First-principles data

D022 NbPd3 (100) surface, 5.8 Å thin film by r²SCAN => E_vac − EF 4.57 eV